First-principles data

Crystal; System; Theory; Remark; Isotropic ²⁷Al hyperfine coupling a [MHz]; Axial ²⁷Al hyperfine coupling b (A∥ = a + 2b) [MHz]
theta-Al2O3; Mg_Al defect, charge +1, spin 1, on the Al site with 6 O at a mean 1.93 Å, about Cs symmetry, nucleus: Al with 6 O at 1.87 to 1.97 Å, 1.97 Å from the atom with the most spin, mean of 2 alike; DFT-HSE06; the isotropic part lacks core polarization; -7.67; 0.57
AlN; Li_Al-S_N pair, charge +2, spin 3/2, about C3v symmetry, nucleus: Al with 4 N at 1.87 to 1.89 Å, 1.89 Å from the atom with the most spin, mean of 6 alike; DD-PBE0 on HSE06 geometries; "the ground state is unsure; the isotropic part lacks core polarization"; -9.16; 0.29